Calculated properties

1. bare amorphous InGaZnO4, In atom (in C4H10In; bonded to 2 C, and to 2 O of the surface) of reacted InEt3 (split into C4H10In (on O) and C2H5 (on In)), coverage 0.86 per nm²: r2SCAN ΔSCF on r2SCAN+rVV10 geometries (remark: its lab check passed, but had no case like this; one small patch, and a learned potential made the glass; its calibration, in a metal, may not carry over; other products may be lower) In 3d5/2 binding energy (referenced to the vacuum level of the adsorbate-free surface, calibrated to one measured line) 450.19 eV